Within DD-PBE0 on HSE06 geometries, a La atom occupying a Zr lattice site adjacent to a Cl atom occupying an O lattice site in m-zirconium oxide (charge -1, spin 1/2, on the O site with 3 Zr at a mean 2.09 Å, about C1 symmetry, nucleus: Zr with 7 O at 2.06 to 2.30 Å, 3.09 Å from the atom with the most spin) (remark: not checked against measurements) is found to have a quadrupole coupling eQVzz/h of ⁹¹Zr of 12.3 MHz. A Zr atom occupying a Ga lattice site adjacent to a Ca atom occupying a Ga lattice site in β-gallia (charge +1, spin 1/2, on the Ga site with 6 O at a mean 2.00 Å and the Ga site with 6 O at a mean 2.00 Å, about C1 symmetry, nucleus: Zr with 6 O at 1.96 to 2.18 Å, part of the defect, 5.15 Å from the atom with the most spin) was studied in PBEsol on HSE06 geometries, where its quadrupole coupling eQVzz/h of ⁹¹Zr equals 11.6 MHz and its net spin on the atom (in its Voronoi cell) equals 0.000 electrons. The Zr vacancy adjacent to a W atom occupying a Hf lattice site in ordered Hf0.5Zr0.5O2 (Pc, No. 7) (polar orthorhombic phase, Hf and Zr in alternate (001) planes, charge -1, spin 1/2, about C1 symmetry, nucleus: Zr with 7 O at 2.04 to 2.31 Å, 3.22 Å from the atom with the most spin) was studied in r2SCAN on HSE06 geometries (remark: this charge is never the stable one; the sign means little, as η is near 1), where its quadrupole coupling eQVzz/h of ⁹¹Zr equals 15.9 MHz. A H interstitial defect adjacent to a Zr atom occupying an Y lattice site in cubic yttrium(III) oxide (charge -1, spin 1/2, on the Y site with 6 O at a mean 2.28 Å, about C1 symmetry, nucleus: Zr with 6 O at 2.15 to 2.26 Å, part of the defect and with the most spin) was studied in PBEsol on HSE06 geometries (remark: not checked against measurements), where its quadrupole coupling eQVzz/h of ⁹¹Zr equals -34.2 MHz.